Calculated properties

interstitial H near the interface of nitrided SiO2 on 4H-SiC(11-20) (3.7 Å into the 4H-SiC from interface 1, bonded to 1 C + 1 Si at charge +1, bonded to 3 Si at charge -1) was studied in TASK (remark: one site in one model; shallow levels aren't counted), where its stable charge with the Fermi level at the VBM of 4H-SiC equals 1 e and its stable charge with the Fermi level at the CBM of 4H-SiC equals -1 e.